pristine RuAl(110), ordered monolayer of the amine C6H7N (R-NH2 → RNH2*, R = phenyl) by optB88-vdW on rev-vdW-DF2 geometries (remark: not checked against measurements; r2SCAN+rVV10's magnetism here may be an artefact; a small difference, which magnifies errors; at one density or more, a ring has leant over, and binds through its carbons) → reaction energy per added molecule (on going from 3.19 to 3.99 per nm², negative if favourable) -0.1 eV
(001) face of bare monoclinic ZrO₂, ordered monolayer of the phosphonic acid C4H11O3P (R-PO(OH)2 → RPO3H* + H*, R = butyl, H* on a surface anion) by rev-vdW-DF2 (remark: not checked against measurements; the surface may rebuild to a lower form; a small difference, which magnifies errors; at one density or more, protons moved, so the layer isn't quite the equation's product; at one density or more, includes a rearrangement of the surface) → reaction energy per added molecule (on going from 2.48 to 3.73 per nm², negative if favourable) -2.8 eV
bare (010) facet of the β polymorph of Ga₂O₃, ordered monolayer of the carboxylic acid C5H10O2 (R-COOH → RCOO* + H*, R = butyl, H* on a surface anion) by rev-vdW-DF2 (remark: not checked against measurements; the uncoated surface has a lower, rebuilt form; a small difference, which magnifies errors) → reaction energy per added molecule (on going from 1.46 to 2.91 per nm², negative if favourable) -2.3 eV, reaction energy per added molecule (on going from 2.91 to 4.37 per nm², negative if favourable) -2.1 eV
bare Rh(111), ordered monolayer of the thiol C11H24OS (R-SH → RS* + ½ H2, R = 11-hydroxyundecyl) by rev-vdW-DF2 (remark: not checked against measurements; a small difference, which magnifies errors) → reaction energy per added molecule (on going from 4.02 to 4.60 per nm², negative if favourable) -2.4 eV, reaction energy per added molecule (on going from 4.60 to 5.36 per nm², negative if favourable) -1.7 eV
pristine TiC(100), ordered monolayer of the thiol C8H18S (R-SH → RS* + ½ H2, R = octyl) by BEEF-vdW on rev-vdW-DF2 geometries (remark: not checked against measurements; a small difference, which magnifies errors) → reaction energy per added molecule (on going from 3.57 to 4.29 per nm², negative if favourable) 0.4 eV, reaction energy per added molecule (on going from 4.29 to 5.36 per nm², negative if favourable) -0.7 eV
bare (0001)-oriented ruthenium surface, ordered monolayer of the thiol C6H5F9S (R-SH → RS* + ½ H2, R = 1H,1H,2H,2H-perfluorohexyl) by r2SCAN+rVV10 on rev-vdW-DF2 geometries (remark: not checked against measurements; a small difference, which magnifies errors) → reaction energy per added molecule (on going from 2.27 to 2.65 per nm², negative if favourable) -3.4 eV, reaction energy per added molecule (on going from 2.65 to 3.17 per nm², negative if favourable) -2.6 eV
clean rutile TiO₂ (110) surface, ordered monolayer of the phosphonic acid C12H24F3O3P (R-PO(OH)2 → RPO3H* + H*, R = 12,12,12-trifluorododecyl, H* on a surface anion) by rev-vdW-DF2 (remark: not checked against measurements; sensitive to the slab's thickness; a small difference, which magnifies errors; at one density or more, protons moved, so the layer isn't quite the equation's product) → reaction energy per added molecule (on going from 2.61 to 3.49 per nm², negative if favourable) -2.5 eV
bare α-Al₂O₃(11̄02) slab, ordered monolayer of the amine C12H27N (R-NH2 → RNH2*, R = dodecyl) by BEEF-vdW on rev-vdW-DF2 geometries (remark: not checked against measurements; a small difference, which magnifies errors) → reaction energy per added molecule (on going from 2.74 to 4.11 per nm², negative if favourable) -1.9 eV